Simulation summary

HfNiGa<sub>2</sub> (space group I4mm) by DFT-r2SCAN -> unscreened free-carrier plasma energy ħω_p 1.64 eV, lowest plasmon energy 16.46 eV, solar-weighted absorptance of an optically thick sample 46 %, visible light transmittance of a 10 nm film 19 %, width of the hyperbolic frequency range 0.00 eV, mean imaginary dielectric constant ε₂ due to interband transitions at wavelengths of 800 to 2500 nm 34
ZrTa<sub>5</sub>Nb<sub>6</sub> (space group Immm) by DFT-r2SCAN -> Zr 4d partial density of states at the Fermi level per eV per Zr atom 1.33, Ta 5d partial density of states at the Fermi level per eV per Ta atom 1.12, Nb 4d partial density of states at the Fermi level per eV per Nb atom 1.29
Rb<sub>3</sub>Pb<sub>2</sub>PaSe<sub>6</sub> (space group C2/m) by r²SCAN+rVV10 -> ⟨V<sub>Bader</sub>⟩(Rb) 28.9 Å^3, ⟨V<sub>Bader</sub>⟩(Pb) 26.5 Å^3, ⟨V<sub>Bader</sub>⟩(Pa) 20.4 Å^3, ⟨V<sub>Bader</sub>⟩(Se) 37.9 Å^3
AgZnAl<sub>2</sub> (space group C2/m) by DFT-r2SCAN -> silver electric field gradient (V<sub>zz</sub>) -5.07 ×10²¹ V/m², η of the EFG at Ag 0.14, zinc electric field gradient (V<sub>zz</sub>) -3.71 ×10²¹ V/m², η of the EFG at Zn 0.14, absolute value of eQV_zz/h at the zinc nucleus 10.9 MHz, highest Zn NQR frequency 3.27 MHz
Ca<sub>2</sub>PtP<sub>2</sub> (space group C2/m) by DFT-r2SCAN -> CIELAB lightness L* 65, color coordinate a* 2, b* value 0.00, metric chroma C*<sub>ab</sub> 2
HfTiPd<sub>4</sub>Al<sub>2</sub> (space group P-6m2) by DFT-r2SCAN -> hafnium electric field gradient (V<sub>zz</sub>) -17.7 ×10²¹ V/m², η of the EFG at Hf 0.00, absolute value of eQV_zz/h at the hafnium nucleus 1446 MHz, highest Hf NQR frequency 310 MHz, titanium electric field gradient (V<sub>zz</sub>) -4.92 ×10²¹ V/m², η of the EFG at Ti 0.00
K<sub>3</sub>Ca<sub>2</sub>VF<sub>9</sub> (space group P-3m1) by DFT-HSE06 -> theoretical smallest direct gap 2.98 eV
MnAl<sub>2</sub> (space group Cmmm) by DFT-r2SCAN -> free-carrier plasma frequency 3.19 eV, rms band velocity at the Fermi level 4.33 ×10⁵ m/s, ρλ 24.1 ×10⁻¹⁶ Ω m², ħω_p,min 2.20 eV, ω<sub>p</sub>,max 3.92 eV, product of resistivity and electron mean free path along the most favourable axis 16.5 ×10⁻¹⁶ Ω m²